First-principles data

GW (G₀W₀@r2SCAN) run on Ti2GeO6 in P42/mnm, no. 136 finished: calculated band-gap energy = 3.12 eV
HSE06 run on Al3AcCaO7 in P21, no. 4 finished: calculated band-gap energy = 5.71 eV
r²SCAN run on GaAuBa4 in C2/c, no. 15 finished: calculated band-gap energy = 0.00 eV
r²SCAN run on PuAl2Sr3O9 in P-3m1, no. 164 finished: calculated band-gap energy = 0.73 eV
r2SCAN+rVV10 run on Al2Ba3As4 in Pnma, no. 62 finished: calculated band-gap energy = 1.43 eV
HSE06 run on Pu3PaLi3S8 in R-3m, no. 166 finished: calculated band-gap energy = 1.18 eV
r²SCAN run on Al2TiHf in P4/mmm, no. 123 finished: calculated band-gap energy = 0.00 eV
HSE06 run on Au8Al2Si in Immm finished: calculated band-gap energy = 0.00 eV
HSE06 run on SnTiHfC in P-6m2, no. 187 finished: calculated band-gap energy = 0.00 eV
r²SCAN run on LaRu2Sn2B in P4/mmm finished: calculated band-gap energy = 0.00 eV
r²SCAN run on GaRu3Ta2 in Cmmm, no. 65 finished: calculated band-gap energy = 0.00 eV
HSE06 run on VSc5N6 in C2/m, no. 12 finished: calculated band-gap energy = 0.13 eV
HSE06 run on CuEuTeF in P4/nmm, no. 129 finished: calculated band-gap energy = 2.24 eV
HSE06 run on AlCoFeSi in F-43m, no. 216 finished: calculated band-gap energy = 0.00 eV
HSE06 run on FeTl2SbO6 in P1, no. 1 finished: calculated band-gap energy = 0.00 eV
r²SCAN run on AlW6V2 in C2/m, no. 12 finished: calculated band-gap energy = 0.00 eV
GW (G₀W₀@r2SCAN) run on CsCl-type barium monotelluride finished: calculated band-gap energy = 1.95 eV
r2SCAN+rVV10 run on vacancy-ordered double perovskite cesium hexaiodostannate(IV) finished: calculated band-gap energy = 0.26 eV
r²SCAN run on Pd2ZrHf2 in P4/mbm, no. 127 finished: calculated band-gap energy = 0.00 eV
HSE06 run on Fe2CuAgO4 in P-6m2, no. 187 finished: calculated band-gap energy = 1.82 eV
HSE06 run on Al2TlBr8 in C2/m, no. 12 finished: calculated band-gap energy = 0.26 eV
r2SCAN+rVV10 run on BaAs2F8 in C2/m, no. 12 finished: calculated band-gap energy = 5.05 eV
r2SCAN+rVV10 run on PuScTl2S4 in P2/m, no. 10 finished: calculated band-gap energy = 0.81 eV
r2SCAN+rVV10 run on C12H8N2NaO8P in P-1, no. 2 finished: calculated band-gap energy = 2.67 eV